β-silicon(IV) bromide (at 0.5 GPa) was studied in rev-vdW-DF2, where its m_e* equals 0.59 m₀.
hexagonal cadmium(II) telluride (+3% biaxial strain in the (0001) plane) was studied in revPBE, where its m_e* equals 0.05 m₀. Experimentally, unstrained CdTe (F-43m) has an electron mass of 0.098 m_e.
Within DFT (PBEsol), InGaN2 in Cm, No. 8 (-4.5% uniaxial strain along [001]) is found to have a m_e* of 0.07 m₀.
Within DFT (PBE), Ge2SiN4 in Cc, No. 9 is found to have a m_e* of 0.30 m₀.
Within DFT (PBEsol), Pb4Zr2Sb2O13 in Imm2, No. 44 (at 6 GPa) is found to have a m_e* of 0.34 m₀.
Within r2SCAN meta-GGA, KBiZr2O6 in P4/mmm is found to have a m_e* of 0.47 m₀.
Within r2SCAN meta-GGA, Ti2GeSiO8 in C2/m, No. 12 (on the lattice of Sn2GeSiO8) is found to have a m_e* of 0.65 m₀.
Within vdW-DF-C09, SnPbO2 in Cmc21, No. 36 (+4.5% biaxial strain in the (001) plane) is found to have a m_e* of 0.23 m₀.
Within DFT (PBEsol), InBN2 in P3m1, No. 156 is found to have a m_e* of 0.17 m₀.
Within DFT (PBEsol), Mg2Zn2STe3 in Pm, No. 6 (+0.8% biaxial strain in the (001) plane) is found to have a m_e* of 0.12 m₀.
Within DFT (PBE), PbGeTi2O6 in P4/mmm, No. 123 (remark: doubtful) is found to have a m_e* of 0.63 m₀.
An ultrathin sheet of As4Se3S3 (+2% uniaxial strain along a shortest lattice vector) was studied in r2SCAN meta-GGA (remark: doubtful: the differences between the cells may be largely numerical noise or rounding), where its m_e* equals 1.05 m₀.